Simulation summary

With SevenNet-0 (machine-learned potential), we obtain for O6 Pb1 Sr2 Zr1 in C2/m a formation energy of -2.50 eV per atom.